DFT results

Compound	System	Theory	Remark	r_min(Mn-Mn) within the cluster [Å]	Minimum distance to surface O atoms [Å]	Overall charge state of the cluster from Bader charge analysis [e]	net spin magnetization of the cluster by Hirshfeld partitioning [Bohr magnetons]	Adhesion energy relative to the free cluster frozen in its supported geometry (positive = bound) [eV]
a 6-atom Mn cluster on TiN(111), with a full layer of O in the places of the next N	lowest heaped or upright form	r²SCAN+rVV10	an idealized termination	2.60	1.97	4.27	0.3	9.78